First-principles data

gas-phase electron-impact dissociative ionization e + BCl(OH)₂ → BCl(OH)⁺ + OH + 2e / r²SCAN-D4//ωB97X-D3(BJ) (remark: not checked against measurements) / thermochemical threshold at 0 K 13.24 eV
gas-phase dissociative electron attachment e⁻ + Hf(MeCp)Me(OMe) → Hf(MeCp)Me⁻ + OCH3 / B2GP-PLYP-D3(BJ)//ωB97X-D3(BJ) (remark: not checked against measurements; spin-contaminated) / thermochemical threshold at 0 K 4.97 eV
gas-phase dissociative electron attachment e⁻ + Ni(CO)2(CNMe) → Ni(CO)(CNMe)⁻ + CO, CNMe: methyl isocyanide / ωB97M-V//ωB97X-D3(BJ) (remark: not checked against measurements; the double hybrid and the other functionals disagree) / thermochemical threshold at 0 K 0.95 eV
the gas-phase dissociative electron attachment e⁻ + RhCl → Rh⁻ + Cl / ωB97M-V//ωB97X-D3(BJ) (remark: not checked against measurements; unsure, as CCSD(T) disagrees; an atom's spin-orbit lowering may be too small) / thermochemical threshold at 0 K 2.73 eV
gas-phase dissociative ionization e⁻ + AsH2(OiPr) → AsH(OiPr)⁺ + H + 2 e⁻ / ωB97M-V//ωB97X-D3(BJ) (remark: not checked against measurements) / thermochemical threshold at 0 K 10.57 eV
gas-phase ion-pair formation e⁻ + SnH2(NMe2)2 → SnH2(NMe2)⁺ + NMe2⁻ + e⁻ / B2GP-PLYP-D3(BJ)//ωB97X-D3(BJ) (remark: not checked against measurements) / thermochemical threshold at 0 K 8.58 eV
gas-phase EI fragmentation pathway SiCl₂Br + e⁻ → SiClBr + Cl⁺ + 2e⁻ / CCSD(T)//ωB97X-D3(BJ) (remark: not checked against measurements) / thermochemical threshold at 0 K 15.69 eV
gas-phase dipolar dissociation e⁻ + Si(SiH₃)₃ → Si(SiH₃)₂⁻ + SiH₃⁺ + e⁻ / B2GP-PLYP-D3(BJ)//ωB97X-D3(BJ) (remark: not checked against measurements) / thermochemical threshold at 0 K 8.73 eV
gas-phase electron-impact dissociative ionization e + Mo(CO)(N₂) → Mo(CO)⁺ + N₂ + 2e / PBE0-D3(BJ)//ωB97X-D3(BJ) (remark: not checked against measurements; a ground state's spin is unsure) / thermochemical threshold at 0 K 7.36 eV
gas-phase ion-pair formation e⁻ + GeCl4(NMe3) → GeCl3(NMe3)⁺ + Cl⁻ + e⁻ / ωB97M-V//ωB97X-D3(BJ) (remark: not checked against measurements) / thermochemical threshold at 0 K 5.54 eV
ionizing electron–As(OH) collision yielding OH⁺ + As + 2e in the gas phase / r²SCAN-D4//ωB97X-D3(BJ) (remark: not checked against measurements) / thermochemical threshold at 0 K 16.24 eV
gas-phase ion-pair formation e⁻ + Zn(NEtMe) → Zn⁺ + NEtMe⁻ + e⁻ / B2GP-PLYP-D3(BJ)//ωB97X-D3(BJ) (remark: not checked against measurements) / thermochemical threshold at 0 K 9.16 eV